Simulation summary

Crystal  Space group  Method  Result
MgVNi2  P4/mmm  DFT (r2SCAN)  ⟨V$_{Bader}$⟩(Mg) 5.9 Å3; ⟨V$_{Bader}$⟩(V) 10.0 Å3; ⟨V$_{Bader}$⟩(Ni) 18.7 Å3
AuCN (gold cyanide)  P6mm, no. 183  r²SCAN+rVV10  ⟨V$_{Bader}$⟩(Au) 22.6 Å3; ⟨V$_{Bader}$⟩(C) 9.7 Å3; ⟨V$_{Bader}$⟩(N) 16.3 Å3
Cs3Pr2TbTe6  C2/m  r²SCAN+rVV10  ⟨V$_{Bader}$⟩(Cs) 40.4 Å3; ⟨V$_{Bader}$⟩(Pr) 22.5 Å3; ⟨V$_{Bader}$⟩(Tb) 18.8 Å3; ⟨V$_{Bader}$⟩(Te) 50.7 Å3
Ba$_{4}$Bi$_{3}$F$_{17}$  P1, no. 1  DFT (r2SCAN)  ⟨V$_{Bader}$⟩(Ba) 22.9 Å3; ⟨V$_{Bader}$⟩(Bi) 15.7 Å3; ⟨V$_{Bader}$⟩(F) 14.1 Å3